Calculated properties

Task: estimate the r²SCAN result for monoclinic Pd7Se2 in P21/c, #14.
Answer: bulk modulus 145 GPa

Q: What does r²SCAN give for orthorhombic Nd2Nb3Si4(011) surface in Pnma, #62?
A: The work function is 3.3 eV.

Task: estimate the r²SCAN result for cubic Ni2VAl in Fm-3m, #225.
Answer: calculated band gap 0.0 eV
When Ni2VAl (Fm-3m) is measured, the band gap is 0 eV (Heusler, a metal, no gap).

Q: What does HSE06 give for NaSH in P21/m?
A: The calculated band gap is 4.5 eV.

Q: What does r2SCAN+rVV10 give for tetragonal RuCd8In15Ge8As32 in I-4, #82?
A: The largest atomic moment is 0.24 μB, the magnetisation is 0.00 T, the size of the spin polarisation at Fermi level is 0.00 % and the lead of parallel spins over the best other order is -4 meV per magnetic atom.

Q: What does r2SCAN+rVV10 give for AuBi in Pmma?
A: The mean energy of a set of vacancies is 0.39 eV.

Task: estimate the r2SCAN+U result for monoclinic PrFeGe2O7 in P21/c, #14.
Answer: free energy of adsorbed OH 0.87 eV, overpotential of oxygen evolution 1.15 V, free energy of the step from OH to O 2.38 eV and distance from 1.6 eV of the free energy of the step from OH to O 0.78 eV

Q: What does r²SCAN give for Ni5SiP in P4/mmm?
A: The formation energy is -0.5 eV per atom.

Q: What does r2SCAN+rVV10 give for monoclinic Ba12Pd5Cu in C2/m, #12?
A: The magnetic moment is 0.0 μB per atom.

Q: What does r2SCAN+rVV10 give for triclinic KZr5Te10 in P-1, #2?
A: The volume is 37 Å³ per atom.

Q: What does r2SCAN+rVV10 give for orthorhombic Sc5Co2In4 in Pbam, #55?
A: The bulk modulus is 86 GPa.

Task: estimate the a hydrogen-like model (on r2SCAN+rVV10's band mass) result for Mg in an interstitial position in monoclinic Ag2In2Se3S in C2, #5 (remark: a hydrogen-like estimate).
Answer: defect's donor level, below the conduction-band bottom 0.01 eV and defect's deepest level, from the nearer band edge 0.05 eV

Q: What does r²SCAN give for orthorhombic Fe3Co3Ge2 in Pmmm, #47?
A: The density is 8.75 g/cm³, the energy above competing phases is 70 meV/atom, the cohesive energy is 4.59 eV/atom and the states at Fermi level is 0.30 per eV per atom.

Task: estimate the r²SCAN result for orthorhombic Ga4SnO7 in Pmn21, #31.
Answer: formation energy -1.9 eV per atom

Task: estimate the r²SCAN result for tetragonal Hf5Hg3(110) surface in I4/mcm, #140.
Answer: surface energy 1.6 J/m²

Task: estimate the optB86b-vdW result for rhombohedral In3Se4 in R-3m, #166.
Answer: density 6.16 g/cm³, energy above competing phases -14 meV/atom and states at Fermi level 0.16 per eV per atom

Task: estimate the r²SCAN result for La6Sn3N2 in I4/mmm.
Answer: calculated band gap 0.0 eV

Task: estimate the HSE06 result for SrMgAs2O7 in P21/c.
Answer: formation energy -2.1 eV per atom

Q: What does r2SCAN+rVV10 give for tetragonal Mg3HgTe4(110) surface in I-42m, #121 (against: water) (remark: about 0.5 eV more on a face of like energy)?
A: The semilocal ionisation energy is 5.88 eV and the semilocal electron affinity is 3.97 eV.

Task: estimate the r2SCAN+U result for ZnNi3B4O10 in P1.
Answer: magnetic moment 0.0 μB per atom

Task: estimate the r²SCAN result for the (20-21) surface of hcp Ag in P63/mmc.
Answer: work function 4.3 eV
In the lab, Ag (phase not stated) shows a work function of 4.26 eV (polycrystal, not well substantiated, photoelectric).

Task: estimate the r2SCAN, against HSE06's band edges result for Ni in an interstitial position in hexagonal BaSn3O4 in P-62c, #190.
Answer: defect's donor level, below the conduction-band bottom 1.51 eV, defect's deepest level, from the nearer band edge 1.05 eV and defect's acceptor level, above the valence-band top 2.05 eV

Q: What does r²SCAN give for orthorhombic Ca7CoPt24O48 in Cmmm, #65?
A: The shear modulus is 74 GPa and the Young's modulus is 198 GPa.

Q: What does r²SCAN give for hexagonal CeCuAl(11-21) surface in P-62m, #189?
A: The adsorption energy of H by r2SCAN is -0.75 eV, the adsorption energy of CH3 by r2SCAN is -0.07 eV and the adsorption energy of H less that of CH3 by r2SCAN is -0.69 eV.

Q: What does r²SCAN give for β-Mg17Al12(310) surface?
A: The surface energy is 0.8 J/m².

Task: estimate the HSE06 result for orthorhombic AgMgGaTe3 in C222, #21.
Answer: calculated band gap 1.3 eV

Task: estimate the r²SCAN result for SrAg4Ga8 in I4/mmm.
Answer: density 7.38 g/cm³, energy above competing phases 96 meV/atom, cohesive energy 2.86 eV/atom and states at Fermi level 0.30 per eV per atom

Task: estimate the r²SCAN result for monoclinic Sc3SiSe2 in C2/c, #15.
Answer: density 4.33 g/cm³, energy above competing phases -4 meV/atom, cohesive energy 5.18 eV/atom and states at Fermi level 0.32 per eV per atom

Q: What does r²SCAN give for the (001) surface of NiGaAlO4 in Imma (remark: on (001), next to Ni and O)?
A: The barrier to splitting adsorbed H2 in r2SCAN is 0.22 eV and the transition-state energy for splitting H2 in r2SCAN is -0.14 eV.

Task: estimate the r2SCAN+rVV10 result for monoclinic Ba2(O2)F2 in C2/m, #12.
Answer: density 5.37 g/cm³, energy above competing phases 18 meV/atom and cohesive energy 5.14 eV/atom

Task: estimate the r²SCAN result for orthorhombic FeNi2B in Pnma, #62.
Answer: formation energy -0.2 eV per atom

Task: estimate the r²SCAN result for tetragonal Mg2WPt9 in P4/mmm, #123.
Answer: shear modulus 100 GPa and Young's modulus 263 GPa